DFT results

DFT (PBE) run on BaTi3O6 (P4/mmm) finished: formation energy from the elements = -2.66 eV/atom
DFT (r2SCAN) run on Pb2ZnSeTe2 (I4mm) finished: formation energy from the elements = -0.41 eV/atom
PET-OMat-S (machine-learned potential) run on LiBiGe2P4 (I-4) finished: formation energy from the elements = -0.04 eV/atom
PET-MAD-S 1.6 (machine-learned potential) run on Be3ZnS2Se2 (I4/mmm) finished: formation energy from the elements = -0.45 eV/atom
DFT (PBE) run on Li2TaNbO6 (R3) finished: formation energy from the elements = -2.64 eV/atom
MACE-MPA-0 (machine-learned potential) run on Sr2TiSnO6 (C2/m) finished: formation energy from the elements = -2.84 eV/atom
DFT (r2SCAN) run on HfSc3N4 (Pm-3m) finished: formation energy from the elements = -2.19 eV/atom
PET-MAD-S 1.6 (machine-learned potential) run on LiCuF2 (P4/mmm) finished: formation energy from the elements = -2.01 eV/atom
DFT (PBEsol) run on LiTaP3O10H (C2) finished: formation energy from the elements = -2.01 eV/atom
DFT (r2SCAN) run on ordered Sc0.5In0.5N (P4/mmm) finished: formation energy from the elements = -1.03 eV/atom
DFT (PBEsol) run on MgIn2S2Se2 (C2) finished: formation energy from the elements = -0.76 eV/atom
DFT (PBEsol) run on ordered Hg0.25Zn0.75Se (Cm) finished: formation energy from the elements = -0.54 eV/atom
DFT (PBEsol) run on CaLa3As3S (P-6m2) finished: formation energy from the elements = -1.31 eV/atom
vdW-DF-cx run on TiCo6Ge4Si2 (P-6m2) finished: formation energy from the elements = -0.42 eV/atom
PBEsol+D3(BJ) run on Sb2O3, sheet (remark: doubtful: it includes the strain energy of another functional's geometry) finished: formation energy from the elements = -1.18 eV/atom
revPBE run on NiCdSn8 (C222) finished: formation energy from the elements = 0.04 eV/atom